{"formula": "thermal ALD of NiAl on Al-terminated NiAl(100) using Ni(EtCp)2 and AlH(CH3)2 dosed in that order", "case": "doses: 10 Pa for 2 s then 100 Pa for 10 s, with 5 s purges", "xc": "a mean-field microkinetic model on rev-vdW-DF2 (worse than guessing on published processes)", "remark": "this model missed its lab check; the model has no sink for the precursor's carbon, so any that stays limits growth; saturation is unsure, as dense layers rebuild the surface; by-products leave only because the model's crowding weakens their binding; the cycles deposit an excess of the co-reactant's metal, with solid C favoured; the co-reactant alone keeps depositing its own metal", "net Al growth per cycle (200 °C) [atoms/nm²]": 54000, "net Ni growth per cycle (200 °C) [atoms/nm²]": 0.00, "net Al growth per cycle (300 °C) [atoms/nm²]": 560000, "net Ni growth per cycle (300 °C) [atoms/nm²]": 0.00, "net Al growth per cycle (400 °C) [atoms/nm²]": 1e+06, "net Ni growth per cycle (400 °C) [atoms/nm²]": 0.00}
{"formula": "thermal ALD of RuAl on Al/Ru-terminated RuAl(110) from Ru(acac)3, then AlH3(N(CH3)3)", "case": "doses: 10 Pa for 2 s then 100 Pa for 10 s, with 5 s purges, acac: acetylacetonate", "xc": "a mean-field microkinetic model on r²SCAN+rVV10//rev-vdW-DF2 (worse than guessing on published processes)", "remark": "this model missed its lab check; the precursor already loosens a ligand as it lands; the model has no sink for the precursor's carbon, so any that stays limits growth; the slab's lower magnetic state isn't used; the cycles deposit an excess of the co-reactant's metal, with solid Al2O3 favoured; the co-reactant alone keeps depositing its own metal", "net Al growth per cycle (100 °C) [atoms/nm²]": 2.1e+06, "net Ru growth per cycle (100 °C) [atoms/nm²]": 0.00, "net Al growth per cycle (200 °C) [atoms/nm²]": 1.1e+07, "net Ru growth per cycle (200 °C) [atoms/nm²]": 0.00}
{"formula": "thermal ALD of Ni2Al3 on Al-terminated Ni2Al3(10-11) from Ni(dmap)2, then Al(CH3)3, then H2", "case": "doses: 10 Pa for 2 s then 100 Pa for 10 s then 100 Pa for 10 s, with 5 s purges, dmap: 1-dimethylamino-2-propoxide", "xc": "a mean-field microkinetic model on r²SCAN+rVV10//rev-vdW-DF2 (worse than guessing on published processes)", "remark": "this model missed its lab check; growth from the precursor alone may be false; the precursor already loosens a ligand as it lands; the model has no sink for the precursor's carbon, so any that stays limits growth; saturation is unsure, as dense layers rebuild the surface; self-limited growth, with solid C favoured", "net Al growth per cycle (300 °C) [atoms/nm²]": 5.9, "net Ni growth per cycle (300 °C) [atoms/nm²]": 3.8}
{"formula": "thermal ALD of CuAl2 on Al/Cu-terminated θ-CuAl2(101) from [Cu(iPr-amd)]2, then Al(CH3)3, then H2", "case": "doses: 10 Pa for 2 s then 100 Pa for 10 s then 100 Pa for 10 s, with 5 s purges, iPr-amd: N,N'-diisopropylacetamidinate", "xc": "a mean-field microkinetic model on rev-vdW-DF2 (worse than guessing on published processes)", "remark": "this model missed its lab check; growth from the precursor alone may be false; the precursor already loosens a ligand as it lands; the model has no sink for the precursor's carbon, so any that stays limits growth; saturation is unsure, as dense layers rebuild the surface; self-limited growth, off the film's composition, with solid C favoured", "net Al growth per cycle (100 °C) [atoms/nm²]": 0.00, "net Cu growth per cycle (100 °C) [atoms/nm²]": 0.28}